HSE06 on r2SCAN geometries run on amorphous In-Zn mixed oxide with a molar In-to-Zn ratio of 1:3, O atom (neighbours Zn at 1.91 Å (which has 4 O), Zn at 1.98 Å (4 O), Zn at 2.01 Å (4 O), Zn at 2.20 Å (4 O); 2.67 Å from the defect) at interstitial H (charge -1; as H on metal; nearest metals Zn at 1.6 Å, Zn at 2.4 Å, Zn at 2.4 Å, Zn at 2.7 Å and Zn at 3.2 Å) (remark: such values missed their lab check; a learned potential made the glass; usually not the lowest form at this charge; includes a lasting rearrangement of the glass) finished: quadrupole coupling C_Q of ¹⁷O = -2.06 MHz, field-gradient asymmetry η = 0.25
HSE06 on r2SCAN geometries run on a-InGaZnO (In:Ga:Zn = 3:1:1), O atom (bonded to 3 In and 1 Zn; 2.77 Å from the defect) at interstitial H (charge -1; as H on metal; nearest metals Zn at 1.9 Å, In at 1.9 Å, In at 2.1 Å, In at 3.1 Å and In at 3.2 Å) (remark: such values missed their lab check; a learned potential made the glass; usually not the lowest form at this charge; includes a lasting rearrangement of the glass) finished: quadrupole coupling C_Q of ¹⁷O = 2.82 MHz
LAK on r2SCAN geometries run on amorphous In-Ga-Zn oxide (In:Ga:Zn = 2:3:1), O atom (bonded to 1 In and 2 Ga; 2.32 Å from the defect) at an O vacancy holding one H (charge -1; as H on metal; the missing O was bonded to 1 In, 2 Ga and 1 Zn; nearest metals Zn at 1.6 Å, Ga at 2.0 Å, Ga at 2.1 Å, In at 2.5 Å and Ga at 2.9 Å) (remark: such values missed their lab check; a learned potential made the glass; it may ionize in a larger cell; metals trap two of the electrons, and in HSE06 such forms are almost never as stable as charge +1) finished: quadrupole coupling C_Q of ¹⁷O = 5.88 MHz
LAK on r2SCAN geometries run on amorphous Ga-Zn mixed oxide with a molar Ga-to-Zn ratio of 1:1, O atom (bonded to 1 Ga and 2 Zn; 2.71 Å from the defect) at an O vacancy with one H 2.2 Å away (charge -1; as H on metal; the missing O was bonded to 2 Ga and 2 Zn; the metals nearest to the vacant site are Ga at 1.4 Å, Ga at 1.6 Å, Zn at 2.1 Å, Zn at 2.6 Å and Zn at 2.7 Å) (remark: such values missed their lab check; a learned potential made the glass; metals trap two of the electrons) finished: quadrupole coupling C_Q of ¹⁷O = 4.54 MHz
HSE06 on r2SCAN geometries run on a-InGaZnO (In:Ga:Zn = 3:2:1), O atom (bonded to 2 In and 1 Ga; 2.73 Å from the defect) at interstitial H (charge +1; as a hydroxyl; nearest metals Zn at 2.3 Å, Ga at 2.4 Å, In at 2.6 Å, Ga at 3.0 Å and In at 3.0 Å) (remark: such values missed their lab check; a learned potential made the glass) finished: quadrupole coupling C_Q of ¹⁷O = -3.86 MHz
LAK on r2SCAN geometries run on a-InGaZnO (In:Ga:Zn = 1:4:1), O atom (bonded to 1 In and 2 Ga; 3.31 Å from the defect) at an O vacancy (charge +2; the missing O was bonded to 1 Ga and 2 Zn; nearest metals Ga at 2.2 Å, Zn at 2.4 Å, Zn at 2.6 Å, Ga at 3.2 Å and Ga at 3.5 Å) (remark: such values missed their lab check; a learned potential made the glass; includes a lasting rearrangement of the glass) finished: quadrupole coupling C_Q of ¹⁷O = 5.68 MHz
LAK on r2SCAN geometries run on a-InGaZnO (In:Ga:Zn = 10:1:1), O atom (bonded to 3 In; 3.40 Å from the defect) at an O vacancy (charge 0; the missing O was bonded to 4 In; nearest metals In at 1.7 Å, In at 2.0 Å, In at 2.5 Å, In at 2.9 Å and Zn at 3.7 Å) (remark: such values missed their lab check; a learned potential made the glass) finished: quadrupole coupling C_Q of ¹⁷O = 3.70 MHz
DFT-r2SCAN run on amorphous Ga-Zn mixed oxide with a molar Ga-to-Zn ratio of 2:1, O atom (bonded to 2 Ga and 1 Zn; 2.67 Å from the defect) at an O vacancy holding one H (charge +1; as H on metal; the missing O was bonded to 2 Ga and 1 Zn; nearest metals Ga at 2.1 Å, Zn at 2.4 Å, Ga at 2.5 Å, Ga at 2.6 Å and Zn at 3.2 Å) (remark: such values missed their lab check; a learned potential made the glass) finished: quadrupole coupling C_Q of ¹⁷O = 5.09 MHz, field-gradient asymmetry η = 0.20